Calculated properties

r²SCAN run on Ti8AlSn2 (C2/m) finished: nearest-neighbour spacing d(Ti–Ti) = 2.76 Å, closest Ti–Sn contact distance = 2.83 Å, closest Ti–Al contact distance = 2.85 Å
r2SCAN+U run on Li2PuTiF8 (I-4) finished: closest Li–F contact distance = 1.89 Å, closest Ti–F contact distance = 2.11 Å, closest Pu–F contact distance = 2.35 Å
r²SCAN run on Ca2TiPt7P3 (I-4m2) finished: closest Pt–P contact distance = 2.29 Å, nearest-neighbour spacing d(Pt–Pt) = 2.77 Å, closest Ti–Pt contact distance = 2.77 Å, closest Ca–P contact distance = 3.02 Å
r²SCAN run on Hf3Bi (Cmcm) finished: nearest-neighbour spacing d(Hf–Hf) = 2.99 Å, closest Hf–Bi contact distance = 3.05 Å
r²SCAN run on Sr3LaPt2 (C2/m) finished: closest La–Pt contact distance = 2.88 Å, closest Sr–Pt contact distance = 3.10 Å
r²SCAN run on HgCd2NpO6 (R3) finished: closest Np–O contact distance = 2.08 Å, closest Cd–O contact distance = 2.22 Å, closest Hg–O contact distance = 2.28 Å
r²SCAN run on Sc8Cu2Ga (C2/m) finished: nearest-neighbour spacing d(Cu–Cu) = 2.67 Å, closest Sc–Cu contact distance = 2.70 Å, closest Sc–Ga contact distance = 2.85 Å
r²SCAN run on MgZrPd2Al2 (P-3m1) finished: closest Pd–Al contact distance = 2.54 Å, closest Mg–Al contact distance = 2.90 Å, closest Zr–Pd contact distance = 2.98 Å
r2SCAN+rVV10 run on La2AgSe (Cmcm) finished: nearest-neighbour spacing d(Ag–Ag) = 2.94 Å, closest La–Se contact distance = 3.01 Å
r²SCAN run on Rh2Zn5 (R-3m) finished: closest Rh–Zn contact distance = 2.49 Å, nearest-neighbour spacing d(Zn–Zn) = 2.60 Å
r2SCAN+rVV10 run on CsUV3O11 (P21/c) finished: closest V–O contact distance = 1.58 Å, closest U–O contact distance = 1.77 Å, closest Cs–O contact distance = 2.97 Å
r²SCAN run on Mo2Mn21C6 (Fm-3m) finished: closest Mn–C contact distance = 2.07 Å, nearest-neighbour spacing d(Mn–Mn) = 2.41 Å, closest Mo–Mn contact distance = 2.48 Å